BaSr (Cmmm) | HSE06 | cell volume per atom: 61.3 Å³/atom